First-principles data

HSE gives Cd$_3$Zn$_3$S$_2$Te$_4$ (space group #8) (+0.5% biaxial strain in the (001) plane) a volume of 28.9 Å³/atom.

GGA-PBEsol predicts that VCr$_7$ (space group #200) has a bulk modulus of 264 GPa.

DD-PBE0 predicts that ordered SrS$_{0.5}$Te$_{0.5}$ (space group #123) (on the lattice of Ba2STe) has a calculated smallest direct gap of 3.399 eV.

r2SCAN+D3(BJ) predicts that MgNbVO$_2$F$_8$ (space group #8) (+2.4% uniaxial strain along [100]) (remark: doubtful: two programs disagree under rVV10) has a lattice constant c of 7.567 Å.

r²SCAN gives ordered K$_{0.5}$Rb$_{0.5}$O (space group #44) (remark: without LO-TO splitting) a top optical phonon of 837 cm-1.

r2SCAN+D3(BJ)-ATM predicts that KNaSbH (space group #156) has a mean electronic relative permittivity of 5.081 and a long-wavelength refractive index (mean over directions) of 2.254.

DFT-LDA predicts that SrCuSb (space group #187) (remark: without LO-TO splitting) has a top optical phonon of 217 cm-1.

DFT-LDA gives GaAl$_2$P$_3$ (space group #71) a lowest optical phonon at the zone centre (negative if imaginary) of 100.7 cm⁻¹.